First-principles data

Formula, System, Functional, Remark, AIM charge of S [e], Rough estimate of the partial volume of sulfur [Å³], Largest single-atom displacement in the host matrix (species: N) [Å]
an extra S atom in amorphous MoN, "in one cell, at the highest saddle of the easiest endless path, with nearby atoms N 1.64, Mo 2.30, Mo 2.42, Mo 2.44, Mo 2.71, Mo 2.72 Å away", r2SCAN, a learned potential made the glass, -0.04, 14.0, 0.65